DFT results

crystal & functional & remark & ΔH$_r$ at 298 K [eV] \\
\hline
reaction MoF5(g) + 5/8 Si2Cl6(g) + 15/8 H2(g) → Mo(s) + 5/4 SiF4(g) + 15/4 HCl(g) & CCSD(T) with measured sublimation enthalpies & - & -5.08 \\
reaction RuF5(g) + 5/2 H2(g) → Ru(s) + 5 HF(g) & ωB97M-V with measured sublimation enthalpies & this method missed its lab check & -5.84 \\